Simulation summary

ordered In0.2Al0.8P (I-4)
functional: DFT (PBEsol)
lowest zone-center optical phonon frequency (negative if imaginary): 107.2 cm^-1
average ε∞: 8.792
direction-averaged lattice contribution to the thermal conductivity at 300 K: 23.57 W/(m K)
lattice thermal conductivity κ⊥ (normal to c) at 300 K: 24.11 W/(m K)
c-axis κ_lat at 300 K: 22.48 W/(m K)
average lattice thermal conductivity of the isotopically pure crystal at 300 K: 23.60 W/(m K)

WCo2 (Fd-3m)
functional: hybrid DFT (HSE06)
lowest zone-center optical phonon frequency (negative if imaginary): 109.0 cm^-1